Simulation summary

model Cu native oxide (Cu2O(100), [μ-OH] = 5.6 nm⁻²) vs. a-SiO2 ([OH] = 4.1 nm⁻²), initial uptake of HfCl4 after the inhibitor butylphosphonic acid (100 Pa; a full layer wherever it stays), under 10 Pa of precursor | transition-state theory on rev-vdW-DF2//r2SCAN+rVV10 (no better than guessing on published processes) (remark: this method missed its lab check on sticking probabilities; first steps on ideal surfaces, not a film's selectivity; one patch of a glass that a learned potential made; the slab has a lower form; this approach missed its lab check on selectivity; uptake on SiO2 may be too high; uptake on oxidised Cu may be too low) | log10 of the uptake rate on oxidised Cu over that on SiO2 at 150 °C -54.9 | log10 of the uptake rate on oxidised Cu over that on SiO2 at 250 °C -45.2 | log10 of the uptake rate on oxidised Cu over that on SiO2 at 350 °C -38.5